Compound; Case; Functional; Remark; Result
amorphous indium gallium zinc oxide with an atomic ratio of In:Ga:Zn = 4:1:1; "O atom (bonded to 2 In and 1 Ga; 2.68 Å from the defect) at an O vacancy holding one H (charge -1; as H on metal; the missing O was bonded to 1 In and 2 Ga; nearest metals Zn at 1.7 Å, In at 1.8 Å, In at 2.3 Å, In at 2.4 Å and Ga at 3.5 Å)"; r²SCAN; "such values missed their lab check; a learned potential made the glass; metals trap two of the electrons, and in HSE06 such forms are almost never as stable as charge +1"; "quadrupole coupling C_Q of ¹⁷O 5.36 MHz; field-gradient asymmetry η 0.65"
amorphous In-Ga-Zn oxide (In:Ga:Zn = 2:1:1); "O atom (bonded to 2 In, 1 Ga and 1 Zn; 3.60 Å from the defect) at an O vacancy (charge 0; the missing O was bonded to 3 In and 1 Zn; nearest metals Zn at 1.8 Å, In at 1.9 Å, In at 2.1 Å, In at 2.2 Å and In at 3.6 Å)"; LAK on r2SCAN geometries; "such values missed their lab check; a learned potential made the glass; includes a lasting rearrangement of the glass"; quadrupole coupling C_Q of ¹⁷O 1.37 MHz
amorphous indium gallium zinc oxide with an atomic ratio of In:Ga:Zn = 4:2:3; "O atom (bonded to 3 In; 3.73 Å from the defect) at interstitial H (charge +1; as a hydroxyl; nearest metals Ga at 2.4 Å, Zn at 2.5 Å, In at 2.5 Å, Zn at 2.7 Å and In at 2.7 Å)"; r²SCAN; "such values missed their lab check; a learned potential made the glass"; "quadrupole coupling C_Q of ¹⁷O 5.79 MHz; field-gradient asymmetry η 0.28"
amorphous InGaZnO4 of low density (5.24 g/cm³); O atom (bonded to 1 In and 2 Zn at 1.86 to 2.11 Å), defect-free, quenched sample 3; LAK on r2SCAN geometries; "such values missed their lab check; a learned potential made the glass"; quadrupole coupling C_Q of ¹⁷O 3.14 MHz